With harmonic transition-state theory on RPBE//rev-vdW-DF2, we obtain for H2(ads) → 2 H(ads) on Mo(110) covered with 2.3 C6H6 nm⁻² (1.75 nm² cell) a log10 of the backward rate constant in s⁻¹ (300 °C, per site at unit coverages) of 5.7 and a log10 of the reaction probability per collision from the gas (300 °C, if the layer doesn't block it) of -0.5.
Calculations on SiIOH(ads) → OH(ads) + SiI(ads) on Si-terminated t-MoSi2(112) with harmonic transition-state theory on r2SCAN+rVV10//rev-vdW-DF2 (remark: the same calculation in rev-vdW-DF2 missed its lab check on barriers; the surface itself rearranges; no saddle, as the path falls straight to the products; further bonds break past the saddle) yield a log10 of the backward rate constant in s⁻¹ (300 °C, per site at unit coverages) of 8.2.